G0W0@ωB97X-D3(BJ)//ωB97X-D3(BJ) predicts that gaseous SiH3(OPh) (name: (phenoxy)silane) has an EB of occupied level 1 (numbered from the HOMO, degenerate levels grouped) of 8.7 eV, an EB of occupied level 2 (numbered from the HOMO, degenerate levels grouped) of 9.4 eV, an EB of occupied level 3 (numbered from the HOMO, degenerate levels grouped) of 11.7 eV, an EB of occupied level 4 (numbered from the HOMO, degenerate levels grouped) of 11.9 eV, an EB of occupied level 5 (numbered from the HOMO, degenerate levels grouped) of 12.6 eV and an EB of occupied level 6 (numbered from the HOMO, degenerate levels grouped) of 12.8 eV.

DFT-r2SCAN predicts that an O atom (bonded to 4 In at 2.10 to 2.44 Å) in a-InGaO (In:Ga = 3:1) (defect-free, quenched sample 7) (remark: such values missed their lab check; a learned potential made the glass) has a ¹⁷O quadrupole coupling constant (C_Q) of 2.86 MHz and an electric-field-gradient (EFG) asymmetry η of 0.35.

DFT-r2SCAN gives a zinc atom occupying a zirconium lattice site (Zn_Zr) in monoclinic O₂Zr (net spin 2 μB at charge +2 and 1 μB at charge +1) (remark: the same atoms are lower as another defect; one charge is never the lowest (negative U); the host also self-traps holes; from an extrapolated curve; such barriers missed their lab check, and real ones can be far lower) a classical hole capture barrier at charge +1 from the configuration coordinate diagram of 0.18 eV and an Eb (Marcus), hole capture, q = +1 of 0.20 eV.

r2SCAN + Boltzmann transport gives BePd₃ (space group #63) (remark: this method missed its lab check) an electron-phonon resistivity at 373 K along [100] of 4.80 μΩ cm, a ρph along the b axis at 373 K of 7.18 μΩ cm, a ρph along the c axis at 373 K of 9.91 μΩ cm and a direction-averaged phonon-limited resistivity at 373 K of 6.68 μΩ cm.

DFT-HSE06 gives a defect pair of a zinc atom occupying a gallium lattice site and an oxygen monovacancy (Zn_Ga–V_O) in monoclinic Ga₂O₃ (in its lowest form at each charge) (remark: not checked against measurements) a ΔE_form at ε_vol = -1.5% (hydrostatic), q = -1, EF at VBM of -3 meV, a ΔE_form at ε_vol = +1.5% (hydrostatic), q = -1, EF at VBM of -10 meV, a strain-induced shift in formation energy under -2% in-plane biaxial strain on (001), q = -1, EF = E_VBM of -117 meV, a strain-induced shift in formation energy under +2% in-plane biaxial strain on (001), q = -1, EF = E_VBM of -49 meV, a change in defect formation energy at -1% strain under uniaxial stress along [100], charge state -1, Fermi level at the VBM of 39 meV and a change in defect formation energy at +1% strain under uniaxial stress along [100], charge state -1, Fermi level at the VBM of -48 meV.

ωB97X-D3(BJ) gives the transition state of the gas-phase protolysis Rh(CH3O)F5 + CH3OH → Rh(CH3O)2F4 + HF (doublet path) a H···F separation in the nascent bond of 1.10 angstrom and a BO_Mayer(H–F) of the forming bond of 0.57.

LAK on r2SCAN geometries predicts that an O atom (bonded to 1 Ga and 3 Zn; 3.42 Å from the defect) at an O vacancy (charge +2; the missing O was bonded to 4 Zn; nearest metals Zn at 2.2 Å, Zn at 2.5 Å, Zn at 2.6 Å, Ga at 3.3 Å and Ga at 3.6 Å) in amorphous mixed oxide of indium, gallium and zinc in the atomic proportions 1:1:2 (remark: such values missed their lab check; a learned potential made the glass) has a ¹⁷O quadrupole coupling constant (C_Q) of 2.42 MHz.

r2SCAN on HSE06 geometries predicts that Sc on Hf's site in HfO2 (space group Pca21) (charge 0, spin 1/2, about C1 symmetry, nucleus: Sc with 7 O at 2.11 to 2.31 Å, part of the defect, 2.16 Å from the atom with the most spin) (remark: transition-metal guests' couplings missed their lab check; a lower, rearranged state exists; the electron may be partly the host's own) has a scandium-45 isotropic hyperfine constant of -16.3 MHz and an anisotropic hyperfine constant b of ⁴⁵Sc (A∥ = a + 2b) of -0.27 MHz.